Simulation summary

Compound & Symmetry & Case & Functional & ⟨d(N–Ge)⟩ (defect N, 3 neighbors, 64-site cell, 1 k-point) [Å] & Total spin moment m$_{spin}$ [Bohr magnetons] \\
\hline
diamond-cubic germanium & Fd$\bar{3}$m & tin–nitrogen complex ($\mathrm{Sn_{Ge}}$–$\mathrm{N_{Ge}}$), C3v-symmetric defect of charge +1, computed at the measured unit-cell dimensions & r²SCAN & 2.109 & 0 \\